Calculated properties

Formula	Symmetry	Case	Functional	Remark	Result
alpha-quartz SiO2	P3221	interstitial B, charge +2, spin 1/2, about C1 symmetry, nucleus: O with 1 B at 1.54 Å and 2 Si at 1.71 to 1.76 Å, 1.54 Å from the atom with the most spin	HSE06	this charge is never the stable one	isotropic ¹⁷O HFCC -31.8 MHz; ¹⁷O axial hyperfine parameter b with A∥ = a + 2b -6.07 MHz; e²qQ/h for ¹⁷O 6.44 MHz; ηQ 0.28; N↑ − N↓ in the atom's Voronoi cell 0.039 electrons; s contribution to the site's PAW-sphere spin magnetisation 0.003 electrons
monoclinic hafnium oxide	-	Mg_Hf, charge -1, spin 1/2, about C1 symmetry, nucleus: O with 3 Hf at 2.04 to 2.18 Å, 2.71 Å from the atom with the most spin	r2SCAN on HSE06 geometries	this charge is never the stable one; in a test radical the isotropic part was over 25% off the all-electron value	isotropic ¹⁷O HFCC -13.2 MHz; ¹⁷O axial hyperfine parameter b with A∥ = a + 2b -10.4 MHz